Compound	System	Functional	Remark	Charge-transition level (+1/-1) above the valence band edge of bixbyite In₂O₃ [eV]
interstitial hydrogen close to the interface of amorphous Al₂O₃ with the (001) face of In₂O₃ in the bixbyite structure	2.6 Å into the bixbyite In2O3 from interface 2, bonded to 1 O at charge +1, bonded to 1 Al + 1 In at charge -1	TASK	one site in one model; one charge is only metastable; not converged with the cell's size; its depth differs with its charge; the same calculation in HSE06 missed its lab check	2.78